Simulation summary

CuAu-type NiPt by MEAM (force field) (remark: doubtful: the cell and its end members may not have kept one structure) => energy of mixing from Ni and Pt in the Fm-3m structure -156.2 meV/atom